Simulation summary

## amorphous indium gallium zinc oxide with an atomic ratio of In:Ga:Zn = 2:1:3, O atom (neighbours Zn at 1.89 Å (which has 3 O), Zn at 1.89 Å (4 O), In at 2.00 Å (5 O); 2.52 Å from the defect) at an O vacancy holding one H (charge -1; as H on metal; the missing O was bonded to 2 In and 2 Zn; nearest metals Zn at 1.7 Å, In at 1.8 Å, Zn at 2.0 Å, In at 2.4 Å and In at 3.5 Å)
LAK on r2SCAN geometries results
remark: such values missed their lab check; a learned potential made the glass; it may ionize in a larger cell; metals trap two of the electrons, and in HSE06 such forms are almost never as stable as charge +1
NQCC C_Q for ¹⁷O: 4.27 MHz
EFG tensor asymmetry: 0.21

## amorphous In-Zn mixed oxide with a molar In-to-Zn ratio of 2:1, O atom (bonded to 3 In at 2.02 to 2.13 Å), no defects, quench #7
HSE06 on r2SCAN geometries results
remark: such values missed their lab check; a learned potential made the glass
NQCC C_Q for ¹⁷O: 4.43 MHz

## amorphous In-Ga-Zn oxide (In:Ga:Zn = 2:3:1), O atom (bonded to 1 In and 2 Ga; 2.99 Å from the defect) at an O vacancy holding one H (charge +1; as H on metal; the missing O was bonded to 1 In and 2 Ga; nearest metals Ga at 1.6 Å, In at 2.5 Å, Ga at 2.8 Å, Ga at 2.8 Å and In at 3.2 Å)
LAK on r2SCAN geometries results
remark: such values missed their lab check; a learned potential made the glass; includes a lasting rearrangement of the glass
NQCC C_Q for ¹⁷O: 4.47 MHz

## amorphous In-Ga oxide (In:Ga = 1:2), O atom (bonded to 1 In and 3 Ga; 3.54 Å from the defect) at interstitial H (charge +1; as a hydroxyl; nearest metals Ga at 2.5 Å, In at 2.9 Å, In at 2.9 Å, Ga at 3.0 Å and Ga at 3.2 Å)
LAK on r2SCAN geometries results
remark: such values missed their lab check; a learned potential made the glass; the structure isn't a minimum in HSE06
NQCC C_Q for ¹⁷O: 3.24 MHz

## amorphous indium gallium zinc oxide with an atomic ratio of In:Ga:Zn = 1:4:1, O atom (bonded to 1 In and 2 Ga; 2.45 Å from the defect) at an O vacancy (charge +2; the missing O was bonded to 2 In and 1 Ga; nearest metals In at 2.3 Å, Ga at 2.7 Å, In at 2.8 Å, Ga at 3.1 Å and Ga at 3.3 Å)
HSE06 on r2SCAN geometries results
remark: such values missed their lab check; a learned potential made the glass
NQCC C_Q for ¹⁷O: 6.35 MHz

## amorphous Ga-Zn mixed oxide with a molar Ga-to-Zn ratio of 1:1, O atom (bonded to 1 Ga and 3 Zn; 2.87 Å from the defect) at an O vacancy holding one H (charge +1; as H on metal; the missing O was bonded to 2 Ga and 1 Zn; nearest metals Ga at 1.8 Å, Zn at 2.1 Å, Ga at 2.8 Å, Zn at 2.9 Å and Ga at 3.2 Å)
r2SCAN meta-GGA results
remark: such values missed their lab check; a learned potential made the glass; the sign means little, as η is near 1
NQCC C_Q for ¹⁷O: -4.09 MHz
EFG tensor asymmetry: 0.96

## amorphous In-Zn mixed oxide with a molar In-to-Zn ratio of 5:1, O atom (bonded to 2 In and 1 Zn; 2.90 Å from the defect) at an O vacancy holding one H (charge +1; as H on metal; the missing O was bonded to 2 In and 2 Zn; nearest metals Zn at 1.9 Å, In at 2.2 Å, In at 2.3 Å, Zn at 2.7 Å and In at 3.8 Å)
r2SCAN meta-GGA results
remark: such values missed their lab check; a learned potential made the glass
NQCC C_Q for ¹⁷O: 5.05 MHz
EFG tensor asymmetry: 0.30

## amorphous indium gallium zinc oxide with an atomic ratio of In:Ga:Zn = 3:2:1, O atom (bonded to 2 In and 2 Ga; 3.11 Å from the defect) at an O vacancy (charge +2; the missing O was bonded to 1 In, 2 Ga and 1 Zn; nearest metals Zn at 2.4 Å, Ga at 2.5 Å, In at 2.8 Å, Ga at 2.9 Å and Ga at 3.5 Å)
LAK on r2SCAN geometries results
remark: such values missed their lab check; a learned potential made the glass
NQCC C_Q for ¹⁷O: 2.87 MHz

## amorphous In-Ga mixed oxide with a molar In-to-Ga ratio of 2:1, O atom (bonded to 3 In and 1 Ga; 3.43 Å from the defect) at an O vacancy holding one H (charge +1; as H on metal; the missing O was bonded to 4 In; nearest metals In at 2.2 Å, In at 2.2 Å, In at 2.5 Å, In at 2.6 Å and Ga at 3.6 Å)
r2SCAN meta-GGA results
remark: such values missed their lab check; a learned potential made the glass
NQCC C_Q for ¹⁷O: -2.27 MHz
EFG tensor asymmetry: 0.46

## amorphous Ga-Zn mixed oxide with a molar Ga-to-Zn ratio of 5:1, O atom (bonded to 3 Ga; 3.70 Å from the defect) at an O vacancy holding two H (charge 0; as two H on metals; the missing O was bonded to 2 Ga and 1 Zn; nearest metals Ga at 1.7 Å, Ga at 1.9 Å, Zn at 2.0 Å, Ga at 3.0 Å and Ga at 3.2 Å)
r2SCAN meta-GGA results
remark: such values missed their lab check; a learned potential made the glass
NQCC C_Q for ¹⁷O: 5.73 MHz
EFG tensor asymmetry: 0.49

## amorphous Ga-Zn mixed oxide with a molar Ga-to-Zn ratio of 2:1, O atom (bonded to 3 Ga; 1.72 Å from the defect) at interstitial H (charge +1; as a hydroxyl; nearest metals Ga at 2.4 Å, Ga at 2.5 Å, Zn at 2.5 Å, Ga at 2.6 Å and Ga at 3.4 Å)
HSE06 on r2SCAN geometries results
remark: such values missed their lab check; a learned potential made the glass; includes a lasting rearrangement of the glass
NQCC C_Q for ¹⁷O: -5.21 MHz

## amorphous In-Ga mixed oxide with a molar In-to-Ga ratio of 3:1, O atom (bonded to 3 In and 1 Ga; 3.89 Å from the defect) at an O vacancy holding one H (charge +1; as H on metal; the missing O was bonded to 3 In and 1 Ga; nearest metals In at 2.0 Å, In at 2.1 Å, Ga at 2.1 Å, In at 2.7 Å and Ga at 3.7 Å)
HSE06 on r2SCAN geometries results
remark: such values missed their lab check; a learned potential made the glass
NQCC C_Q for ¹⁷O: 1.51 MHz

## amorphous In-Ga mixed oxide with a molar In-to-Ga ratio of 1:5, O atom (of a hydroxyl; neighbours Ga at 2.02 Å (which has 5 O), Ga at 2.03 Å (5 O); H at 0.973 Å; 0.97 Å from the defect) at interstitial H (charge -1; as a hydroxyl; nearest metals Ga at 2.3 Å, Ga at 2.5 Å, Ga at 2.6 Å, Ga at 2.7 Å and Ga at 2.9 Å)
LAK on r2SCAN geometries results
remark: such values missed their lab check; a learned potential made the glass; metals trap two of the electrons, and in HSE06 such forms are almost never as stable as charge +1; includes a lasting rearrangement of the glass
NQCC C_Q for ¹⁷O: -6.00 MHz
EFG tensor asymmetry: 0.25

## amorphous indium gallium zinc oxide with an atomic ratio of In:Ga:Zn = 5:1:6, O atom (bonded to 2 In and 1 Zn; to 2 In and 2 Zn without the defect; 2.60 Å from the defect) at interstitial H (charge -1; as H on metal; nearest metals Zn at 1.6 Å, In at 2.0 Å, Zn at 2.4 Å, Zn at 2.6 Å and Zn at 3.2 Å)
LAK on r2SCAN geometries results
remark: such values missed their lab check; a learned potential made the glass; usually not the lowest form at this charge; includes a lasting rearrangement of the glass
NQCC C_Q for ¹⁷O: 3.68 MHz

## amorphous indium gallium zinc oxide with an atomic ratio of In:Ga:Zn = 3:1:2, O atom (bonded to 3 In and 1 Zn; 2.99 Å from the defect) at an O vacancy with one H 2.3 Å away (charge -1; as H on metal; the missing O was bonded to 3 In and 1 Ga; the metals nearest to the vacant site are Ga at 1.8 Å, In at 2.1 Å, In at 2.3 Å, In at 2.7 Å and Zn at 3.0 Å)
HSE06 on r2SCAN geometries results
remark: such values missed their lab check; a learned potential made the glass; the structure isn't a minimum in HSE06; it may ionize in a larger cell; metals trap two of the electrons, and in HSE06 such forms are almost never as stable as charge +1
NQCC C_Q for ¹⁷O: -2.63 MHz

## amorphous In-Ga-Zn oxide (In:Ga:Zn = 1:2:1), O atom (bonded to 2 Ga and 1 Zn at 1.82 to 1.97 Å), defect-free, quenched sample 6
HSE06 on r2SCAN geometries results
remark: such values missed their lab check; a learned potential made the glass
NQCC C_Q for ¹⁷O: -4.29 MHz

## amorphous Ga-Zn mixed oxide with a molar Ga-to-Zn ratio of 1:2, O atom (bonded to 1 Ga and 2 Zn; 3.40 Å from the defect) at interstitial H (charge +1; as a hydroxyl; nearest metals Ga at 2.5 Å, Zn at 2.5 Å, Zn at 2.8 Å, Ga at 3.0 Å and Zn at 3.3 Å)
r2SCAN meta-GGA results
remark: such values missed their lab check; a learned potential made the glass; includes a lasting rearrangement of the glass
NQCC C_Q for ¹⁷O: 5.09 MHz
EFG tensor asymmetry: 0.70